[PBE+D3] AlBAs₂ (R3m), zinc-on-boron substitution, 1 out of 7: energy of substitution = -1.30 eV
[DFT (PBEsol)] intermetallic WPtNi(010) surface (Imm2, no. 44), 3.8-Å-thick slab: E_vac − EF = 5.34 eV
[DFT-LDA] intermetallic YPtBi (F-43m, no. 216), neutral platinum-on-bismuth antisite (Pt_Bi), relative to the pure elements, supercell of 24 atoms: energy of formation = 2.01 eV
[HSEsol] hexagonal-diamond Ge(11-20) surface, hydrogen-terminated film, 8.0 Å thick: computed Eg^dir = 2.324 eV